DFT results

1. homogeneous gas reaction in which MoBr₄ oxidatively adds H₂ to afford MoH₂Br₄: PBE0-D3(BJ)//ωB97X-D3(BJ) (remark: the same calculation in ωB97M-V missed its lab check on activation energies; part of the path wasn't followed, so the barrier may be higher) H(TS) − ΣH(isolated reactants) at 298 K for the singlet path 164.6 kJ/mol
2. homogeneous gas reaction in which RhCl(CO) oxidatively adds HI to afford RhHClI(CO): PW6B95-D3(BJ)//ωB97X-D3(BJ) (remark: the same calculation in ωB97M-V missed its lab check on activation energies; part of the path wasn't followed, so the barrier may be higher) transition-state enthalpy at 298 K (relative to the separated reactants, triplet path) -20.5 kJ/mol
3. gas-phase reaction HN(CH3)2 + Si(OH)3(Si(OH)3) → SiH(OH)3 + Si(OH)3(N(CH3)2), second reactant: a molecular model of an oxygen vacancy, which is an Si-Si bond; surface modeled: silica: PW6B95-D3(BJ)//ωB97X-D3(BJ) (remark: not checked against measurements) H(TS) − ΣH(isolated starting reactants) at 298 K for step 2 of 2 on the singlet path 24.2 kJ/mol
4. homogeneous gas reaction in which Mo(CO)₅ oxidatively adds SiH₄ to afford MoH(SiH₃)(CO)₅: CCSD(T)//ωB97X-D3(BJ) (remark: the same calculation in ωB97M-V missed its lab check on activation energies; a far lower saddle may exist; its basis overbinds saddles with such heavy atoms, so the barrier is probably too low) H(TS) − ΣH(isolated starting reactants) at 298 K for step 2 of 2 on the singlet path 22.3 kJ/mol
5. bimolecular gas-phase exchange IrF₆ + BCl₃ → IrClF₅ + BCl₂F: PBE0-D3(BJ)//ωB97X-D3(BJ) (remark: not checked against measurements; strong spin-orbit coupling is left out) transition-state enthalpy at 298 K (relative to the separated reactants, quartet path, step 1 of 2) 62.6 kJ/mol
6. the gas-phase ligand exchange NbBr5 + Al(CH3)3 → Nb(CH3)Br4 + Al(CH3)2Br: PBE0-D3(BJ)//ωB97X-D3(BJ) (remark: not checked against measurements; one step's saddle wasn't found in DFT) H(TS) − ΣH(isolated starting reactants) at 298 K for step 2 of 2 on the singlet path -56.5 kJ/mol
7. bimolecular gas-phase exchange TiBr₄ + Al(C₂H₅)₃ → Ti(C₂H₅)Br₃ + Al(C₂H₅)₂Br: r²SCAN-D4//ωB97X-D3(BJ) (remark: not checked against measurements) H(TS) − ΣH(isolated starting reactants) at 298 K for step 1 of 2 on the singlet path -15.9 kJ/mol
8. bimolecular gas-phase exchange SiF₄ + Al(CH₃)₂Cl → SiClF₃ + Al(CH₃)₂F: ωB97M-V//ωB97X-D3(BJ) (remark: not checked against measurements) H(TS) − ΣH(isolated starting reactants) at 298 K for step 1 of 2 on the singlet path 15.9 kJ/mol
9. gas-phase ligand exchange Ru(Me-amd)2(CO)2 + AlH3 → RuH(Me-amd)(CO)2 + AlH2(Me-amd), Me-amd: N,N'-dimethylacetamidinate: r²SCAN-D4//ωB97X-D3(BJ) (remark: not checked against measurements; one step's saddle wasn't found in DFT) H(TS) − ΣH(isolated starting reactants) at 298 K for step 1 of 2 on the singlet path -93.2 kJ/mol
10. bimolecular gas-phase exchange InCl₃ + Al(C₂H₅)₃ → In(C₂H₅)Cl₂ + Al(C₂H₅)₂Cl: r²SCAN-D4//ωB97X-D3(BJ) (remark: not checked against measurements; the saddle lies below the separated products; part of the path wasn't followed, so the barrier may be higher) H(TS) − ΣH(isolated reactants) at 298 K for the singlet path -120.7 kJ/mol
11. gas-phase reaction HN(CH3)2 + Si(OCH3)(OSiH3)3 → CH3OH + Si(OSiH3)3(N(CH3)2), second reactant: a molecular model of a methoxy group; surface modeled: silica: r²SCAN-D4//ωB97X-D3(BJ) (remark: not checked against measurements) H(TS) − ΣH(isolated starting reactants) at 298 K for step 2 of 2 on the singlet path 56.7 kJ/mol
12. the gas-phase ligand exchange Ir(acac)(CO)2 + AlI3 → IrI(CO)2 + Al(acac)I2, acac: acetylacetonate: PW6B95-D3(BJ)//ωB97X-D3(BJ) (remark: not checked against measurements; one step's saddle wasn't found in DFT) H(TS) − ΣH(isolated starting reactants) at 298 K for step 1 of 2 on the singlet path -86.5 kJ/mol
13. bimolecular gas-phase exchange WOF₄ + AlH₃ → WH(O)F₃ + AlH₂F: ωB97M-V//ωB97X-D3(BJ) (remark: not checked against measurements) H(TS) − ΣH(isolated starting reactants) at 298 K for step 2 of 2 on the singlet path -101.5 kJ/mol
14. gas-phase addition of HCHO to MoO₂Cl₂ to form Mo(HCOO)(OH)Cl₂: PW6B95-D3(BJ)//ωB97X-D3(BJ) (remark: not checked against measurements) H(TS) − ΣH(isolated starting reactants) at 298 K for step 1 of 2 on the singlet path 67.0 kJ/mol
15. bimolecular gas-phase exchange RhCl(CO)₂ + AlH(CH₃)₂ → RhH(CO)₂ + Al(CH₃)₂Cl: r²SCAN-D4//ωB97X-D3(BJ) (remark: not checked against measurements) H(TS) − ΣH(isolated starting reactants) at 298 K for step 2 of 2 on the singlet path -196.9 kJ/mol
16. oxygen atom transfer between WO₃ and CO to give WO₂ and CO₂ in the gas phase: ωB97M-V//ωB97X-D3(BJ) (remark: this method missed its lab check on activation energies; DFT didn't confirm the whole path) H(TS) − ΣH(isolated starting reactants) at 298 K for step 1 of 2 on the singlet path -67.2 kJ/mol